Simulation summary

Task: estimate the Stillinger-Weber (force field) result for Zn$_{2}$SeTe (space group P3m1).
Answer: volume 25.6 Å3/atom

Task: estimate the DFT-PBE result for a sheet of Ga2SeS (+2% biaxial strain in its plane) (remark: doubtful).
Answer: CBM depth below vacuum 4.21 eV

Task: estimate the PET-OMat-S (machine-learned potential) result for Ga$_{3}$AlO$_{6}$ (space group R3) (+0.75% [0001] uniaxial strain).
Answer: strain energy per atom 0.538 meV/atom and uniaxial stress (tension positive) 2.292 GPa

Task: estimate the PET-MAD-S 1.6 (machine-learned potential) result for TiNb (space group Cmmm) (remark: doubtful: it relaxed to a cell whose proportions differ from the given one's by over 8%).
Answer: volume 17.7 Å3/atom

Q: What does HSE06@PBE give for CaPbZr2O6 (space group Pmm2)?
A: The computed E$_{g}$ is 4.65 eV.

Q: What does RPBE give for HfZrN$_{2}$ (space group P4/mmm)?
A: The average DOS within approximately ±0.2 eV of the Fermi level is 0.319 states/eV per atom and the average electron speed at the Fermi level is 9.947 10⁵ m/s.

Task: estimate the DFT-PBE result for NbW (space group Cmmm).
Answer: lattice constant a 3.239 Å, b 4.562 Å, length of lattice vector c 4.588 Å, calculated density 13.56 g/cm3 and average nearest-neighbor distance 2.797 Å

Task: estimate the DFT-PBE result for Zr3MnNi2Si6 (space group Immm).
Answer: lattice constant a 5.176 Å, b 7.801 Å and length of lattice vector c 17.18 Å